[PBE] N₄NbZr₃ (space group Cmmm), +2.25% shear strain between [001] and [100]: density of states N(E) averaged over approximately EF ± 0.2 eV = 0.395 states/eV per atom, strain energy = 4.172 meV atom⁻¹, shearing stress (τ) = 5.022 GPa
[r2SCAN+rVV10] GePb2C2 (space group R3m): density of states N(E) averaged over approximately EF ± 0.2 eV = 0.337 states/eV per atom
[PBE] CsCl-type FeTi, at 2 GPa (remark: doubtful): density of states N(E) averaged over approximately EF ± 0.2 eV = 0.278 states/eV per atom
[PBEsol] ordered Ti₀.₅Zr₀.₅N (space group P4/mmm): density of states N(E) averaged over approximately EF ± 0.2 eV = 0.412 states/eV per atom, Fermi velocity averaged over the Fermi surface = 7.319 10⁵ m/s, VRH shear modulus G = 176.7 GPa, isotropic Young's modulus in the Voigt–Reuss–Hill (VRH) scheme = 436.9 GPa, second-order elastic constant C11 = 497.5 GPa, second-order elastic constant C12 = 206.5 GPa